Computed values

Within LAK ΔSCF on r2SCAN geometries, an O atom (neighbours Ga at 1.83 Å (which has 4 O), Zn at 1.89 Å (3 O), Zn at 1.97 Å (4 O); 2.54 Å from the defect) at an O vacancy holding one H (charge -1; as H on metal; the missing O was bonded to 1 Ga and 2 Zn; nearest metals Ga at 1.8 Å, Zn at 2.0 Å, Zn at 2.7 Å, Ga at 3.0 Å and Ga at 3.3 Å) in melt-quenched amorphous InGaZnO4 (quench rate 3 K/ps) (remark: not checked against measurements; a learned potential made the glass; metals trap two of the electrons, and in HSE06 such forms are almost never as stable as charge +1; includes a lasting rearrangement of the glass; without the cell's charged background, about 0.2 eV higher per unit of positive charge) is found to have an E_B(O 1s) − ⟨E_B(O 1s, defect-free film)⟩ of -0.42 eV.
Within HSE06 ΔSCF, an O atom (bonded to 3 Hf at 1.99 to 2.25 Å; 1.5 Å into the amorphous HfO2 from the interface) in a stack of HfO2/GaAs(001) stack (Ga-terminated substrate) (remark: atoms' shifts narrowly missed their lab check; one small model of the interface) is found to have an O 1s XPS peak shift towards higher binding energy from the average position inside the amorphous HfO2 of -0.77 eV.
Within r2SCAN ΔSCF on HSE06 geometries, an O atom (bonded to 2 Si at 1.59 to 1.79 Å with an angle of 134°; 2.3 Å from the defect's centre; 4.1 Å into the amorphous SiO2 from the interface) at interstitial H (charge -1; 5.2 Å into the amorphous SiO2 from the interface) in a stack of monoclinic-phase (001) HfO2 on top of a-SiO2 (remark: atoms' shifts narrowly missed their lab check; one small model of the interface; includes this model's interface dipole) is found to have a ΔE_B(O 1s) relative to the average inside defect-free monoclinic HfO2 of -0.62 eV.
An O atom (bonded to 2 Hf at 1.98 to 2.19 Å and 1 Ta at 2.09 Å; 3.0 Å from the defect's centre; 2.0 Å into the monoclinic HfO2(001) from the electrode's outer plane) at O on N's site (in the electrode's outer plane) in a stack of monoclinic HfO2(001) between TaN(001) electrodes was studied in LAK ΔSCF on r2SCAN geometries (remark: atoms' shifts narrowly missed their lab check; one small model of the interface; the stack has a lower, rebuilt form), where its O 1s core-level shift (CLS) referenced to the same atom in the defect-free cell equals 0.12 eV.